Simulation summary

MACE-MPA-0+D3(BJ) (machine-learned potential) gives HfZr3O8 [Pmm2] an E − E(Immm ordering) of 0.223 meV per atom.

rigid-ion Morse (force field) predicts that Mg2ZnO3 [C2/m] has an E − E(Immm ordering) of -0.240 meV per atom.

SevenNet-l3i5 (machine-learned potential) gives ordered Sn₀.₇₅Ge₀.₂₅O₂ [Cmmm, no. 65] an E − E(Immm ordering) of -4.469 meV per atom.

WC gives Hf₂TiN₃ [C2/m, no. 12] (C2/m order) (remark: doubtful: it includes the strain energy of another functional's geometry) an E − E(Immm ordering) of 1.352 meV per atom.

GGA-PBE predicts that Y₂InN₃ [C2/c, no. 15] has an E − E(Immm ordering) of 1.919 meV per atom.

GGA-PBEsol gives Ge3SiO8 [Pmm2] (remark: doubtful: it includes the strain energy of another functional's geometry) an E − E(Immm ordering) of 3.458 meV per atom.

rigid-ion Morse (force field) predicts that ordered Sn₀.₂₅Si₀.₇₅O₂ [Pmmm, no. 47] has an E − E(Immm ordering) of 9.167 meV per atom.

rSCAN gives Sn3SiO8 [Cmmm] (remark: doubtful: it includes the strain energy of another functional's geometry) an E − E(Immm ordering) of -14.14 meV per atom.